DFT results

tetragonal Co$_3$Ga$_2$Sb(001) slab in P4/nmm, No. 129 by r2SCAN meta-GGA -> work function 4.49 eV
Zr6SiSb2 in Immm, interstitial O by r2SCAN meta-GGA -> binding energy of one added O atom 4.54 eV, volume that one added O atom takes up 6.7 Å³, change of the cell's net moment with one O atom added 0.00 μB
orthorhombic ZrIrGa$_2$(041) slab in Cmcm, No. 63 by r2SCAN meta-GGA -> work function 4.21 eV
hexagonal CsSc$_2$Zr$_2$N$_5$ in P6$_3$/mmc, No. 194 by r2SCAN meta-GGA -> density 5.68 g/cm³, energy above competing phases 26 meV/atom, cohesive energy 6.12 eV/atom
rhombohedral NaSiO(OH)$_3$ in R$\bar{3}$, No. 148 by r²SCAN+rVV10 -> bulk modulus 48 GPa
monoclinic Rb$_3$GdMgHfO$_6$ in C2, No. 5 by HSE06 hybrid DFT -> calculated band gap 5.02 eV
Co2Si-type distrontium germanide(100) slab by r2SCAN meta-GGA -> surface energy 0.61 J/m²
orthorhombic Zr$_3$Fe$_2$Ge$_2$Si in Cmcm, No. 63 by r2SCAN meta-GGA -> density 6.95 g/cm³, energy above competing phases 69 meV/atom, cohesive energy 5.50 eV/atom, states at Fermi level 0.35 per eV per atom
hexagonal KTi12Ga3C6O6 in P-62m by r2SCAN meta-GGA -> bulk modulus 99 GPa
Bi2MgS4 in C2/m, (001) surface by r2SCAN meta-GGA -> ionization energy 5.62 eV
Al3VO6 in R3, ion: Cu, by: interstitial, directions: 1 by r²SCAN (on a learned potential's structures, which DFT didn't relax again where its forces were small, with any size correction from that potential's own relaxations) -> migration barrier for interstitial Cu along the easiest path 1.18 eV
monoclinic Li$_4$CaGd$_2$Al$_2$N$_6$ in C2/m, No. 12 by r2SCAN meta-GGA (remark: the magnetic order is undecided) -> largest atomic moment 6.89 μB, magnetisation 0.00 T, lead of parallel spins over the best other order -0.4 meV per magnetic atom
γ′-vanadia by r²SCAN+rVV10 -> formation energy -2.48 eV per atom; vs experiment: V2O5 (orthorhombic, Pmmn): formation enthalpy = -1558 kJ/mol (298 K)
hexagonal Cu$_7$S$_4$ in P6$_3$/mmc, No. 194, without spin polarization by r2SCAN meta-GGA -> density 5.08 g/cm³, cohesive energy 3.73 eV/atom, states at Fermi level 0.246 per eV per atom; vs experiment: Cu7S4 (anilite, Pnma): density = 5.68 g/cm³ (X-ray density)
orthorhombic Sr$_7$In$_3$O$_2$ in Cmmm, No. 65 by r2SCAN meta-GGA -> shear modulus 27 GPa, Young's modulus 67 GPa
triclinic KNiH$_9$C$_2$O$_{10}$(010) slab in P$\bar{1}$, No. 2 by r²SCAN+U (remark: may be polar) -> surface energy 0.52 J/m²